Calculations on neutral antisite tantalum on the niobium sublattice (6-fold site) in trigonal ordered Ta0.5Nb0.5N in P321 (36-atom host supercell) with DFT-PBEsol yield an electronic DOS in a window of about ±0.4 eV centered on the Fermi energy of 0.131 states/eV per atom.
With HISS, we obtain for a neutral hydrogen interstitial defect in trigonal Hf3S4Te2 in P-3m1 (36-atom host supercell) an electronic DOS in a window of about ±0.4 eV centered on the Fermi energy of 0.162 states/eV per atom.
With DFT (LDA), we obtain for rhombohedral CaCuZnAl in R3m an electronic DOS in a window of about ±0.4 eV centered on the Fermi energy of 0.423 states/eV per atom.
Calculations on N substituting for C (site 7 of 8) in TaSi7C8 in R3m (12.5% N) with BEEF-vdW yield an electronic DOS in a window of about ±0.4 eV centered on the Fermi energy of 0.113 states/eV per atom.
With DFT (LDA), we obtain for a neutral hydrogen interstitial defect in monoclinic Pb3Sn2HgTe6 in Pm (24-atom host supercell) an electronic DOS in a window of about ±0.4 eV centered on the Fermi energy of 0.224 states/eV per atom.
With DFT-PBEsol, we obtain for Y2CuAl3 in P63/mmc an electronic DOS in a window of about ±0.4 eV centered on the Fermi energy of 0.644 states/eV per atom, a modulus of rigidity (Hill average) of 58.94 GPa, an aggregate Young's modulus Y (VRH) of 144.0 GPa, a single-crystal elastic constant C11 of 175.0 GPa, a single-crystal elastic constant C12 of 47.54 GPa and a single-crystal elastic constant C13 of 41.96 GPa.
With DFT-PBEsol, we obtain for titanium on the vanadium site (site 2 of 2) in rhombohedral Sc3VO6 in R-3 (1 of 4 replaced) an electronic DOS in a window of about ±0.4 eV centered on the Fermi energy of 0.373 states/eV per atom, a near-E_F spin polarization of 80.80 %, a total magnetization of the cell of 7 Bohr magnetons and a maximum atom-resolved spin moment of 1.783 Bohr magnetons.
With GFN1-xTB (tight binding), we obtain for orthorhombic Ti2WMoS8 in Imm2 (remark: doubtful: the average over energy may be far from the value at the Fermi level itself, and can even change the other way) an electronic DOS in a window of about ±0.4 eV centered on the Fermi energy of 0.467 states/eV per atom.
With rev-vdW-DF2, we obtain for tetragonal Ta3W in P4/mmm an electronic DOS in a window of about ±0.4 eV centered on the Fermi energy of 1.091 states/eV per atom.
Calculations on a neutral oxygen vacancy (site 4 of 4) in triclinic Ag3As2O8 in P-1 (26-atom host supercell) with r²SCAN+D3(BJ)-ATM yield an electronic DOS in a window of about ±0.4 eV centered on the Fermi energy of 0.283 states/eV per atom.
With r²SCAN-L, we obtain for hexagonal Zr6RuIn2 in P-62m an electronic DOS in a window of about ±0.4 eV centered on the Fermi energy of 1.121 states/eV per atom.
Calculations on BaMoW2Se3 in P21/m with TPSS yield an electronic DOS in a window of about ±0.4 eV centered on the Fermi energy of 0.411 states/eV per atom.
Calculations on copper on the cobalt site (site 4 of 4) in trigonal Nb3MoCo8 in P3m1 (Cu doping level: 4.17%) with DFT (LDA) yield an electronic DOS in a window of about ±0.4 eV centered on the Fermi energy of 1.635 states/eV per atom, a near-E_F spin polarization of -5.23 %, a total magnetization of the cell of 8.403 Bohr magnetons and a maximum atom-resolved spin moment of 0.738 Bohr magnetons.
Calculations on ruthenium on the titanium site in monoclinic ordered Zr0.5Ti0.5Te2 in P2/m (1 of 4 replaced) with r²SCAN+rVV10+SOC yield an electronic DOS in a window of about ±0.4 eV centered on the Fermi energy of 0.353 states/eV per atom.
Calculations on a neutral germanium vacancy (site 2 of 5) in orthorhombic SnGe11 in C222 (24-atom host supercell) with revTPSS yield an electronic DOS in a window of about ±0.4 eV centered on the Fermi energy of 0.213 states/eV per atom.
Calculations on a neutral oxygen interstitial defect in triclinic Rh2CuAgAl8 in P-1 (24-atom host supercell) with DFT-HSE06 yield an electronic DOS in a window of about ±0.4 eV centered on the Fermi energy of 0.208 states/eV per atom.
With HSE12s, we obtain for cubic HfFe4Pd in F-43m an electronic DOS in a window of about ±0.4 eV centered on the Fermi energy of 0.544 states/eV per atom, a near-E_F spin polarization of -31.61 % and a maximum atom-resolved spin moment of 3.257 Bohr magnetons.
Calculations on Ni2BiSbP2 in P21 with SCAN yield an electronic DOS in a window of about ±0.4 eV centered on the Fermi energy of 0.360 states/eV per atom.
Calculations on monoclinic ZrW13B14 in C2 with HSE12 yield an electronic DOS in a window of about ±0.4 eV centered on the Fermi energy of 0.282 states/eV per atom.
With DFT-HSE06, we obtain for platinum on the iridium site (site 1 of 3) in orthorhombic Ir5Al in Cmmm (1 of 30 replaced) an electronic DOS in a window of about ±0.4 eV centered on the Fermi energy of 0.614 states/eV per atom.
Calculations on TiCr6P4 in P-6m2 with MS0 yield an electronic DOS in a window of about ±0.4 eV centered on the Fermi energy of 0.849 states/eV per atom.
With DFT-r2SCAN, we obtain for a neutral Si vacancy (site 1 of 2) in Y8Si5As in I-4 (28-atom cell) an electronic DOS in a window of about ±0.4 eV centered on the Fermi energy of 0.696 states/eV per atom.
With DFT-r2SCAN, we obtain for TlSe-type In0.5Ga0.5Se an electronic DOS in a window of about ±0.4 eV centered on the Fermi energy of 0.120 states/eV per atom.
With rVV10, we obtain for chlorine on the selenium site (site 1 of 2) in trigonal Nb2MoSe2Te4 in P3m1 (1 of 8 replaced) (remark: doubtful: the cells may differ in a second way, such as a distortion that only some of them made, so their differences needn't come from the stated change) an electronic DOS in a window of about ±0.4 eV centered on the Fermi energy of 0.767 states/eV per atom.
With DFT-r2SCAN, we obtain for La substituting for Pu in PuFe3B2 in P6/mmm (25% La) (remark: doubtful: the cells may be in different spin or electronic states, so their differences needn't come from the stated change) an electronic DOS in a window of about ±0.4 eV centered on the Fermi energy of 1.016 states/eV per atom, a near-E_F spin polarization of 28.95 %, a total magnetization of the cell of 19 Bohr magnetons and a maximum atom-resolved spin moment of 5.056 Bohr magnetons.
With DFT-PBEsol, we obtain for silver on the indium site in orthorhombic PdAu5In2 in Pbam (1 of 8 replaced) an electronic DOS in a window of about ±0.4 eV centered on the Fermi energy of 0.354 states/eV per atom.
Calculations on NiAl6 in P-1 with DFT-PBEsol yield an electronic DOS in a window of about ±0.4 eV centered on the Fermi energy of 0.383 states/eV per atom.
Calculations on hexagonal Sr5InGa5 in P-6m2 with DFT-PBEsol yield an electronic DOS in a window of about ±0.4 eV centered on the Fermi energy of 0.559 states/eV per atom.
Calculations on triclinic HfTiNi2Si8 in P1 with DFT-PBEsol yield an electronic DOS in a window of about ±0.4 eV centered on the Fermi energy of 0.390 states/eV per atom.
Calculations on gold on the platinum site (site 2 of 5) in trigonal Ru7Rh2Pt5 in P3m1 (Au doping level: 6.67%) with DFT-HSE06 yield an electronic DOS in a window of about ±0.4 eV centered on the Fermi energy of 0.891 states/eV per atom.
With r²SCAN+rVV10, we obtain for Nb substituting for Fe in hcp Fe in P63/mmc (1 in 36) an electronic DOS in a window of about ±0.4 eV centered on the Fermi energy of 0.978 states/eV per atom, a near-E_F spin polarization of -68.00 %, a total magnetization of the cell of 94.69 Bohr magnetons and a maximum atom-resolved spin moment of 2.902 Bohr magnetons.
With DFT-PBEsol, we obtain for tin on the germanium site in tetragonal Sc4Ge2O in I4/mmm (1 of 10 replaced) an electronic DOS in a window of about ±0.4 eV centered on the Fermi energy of 0.769 states/eV per atom.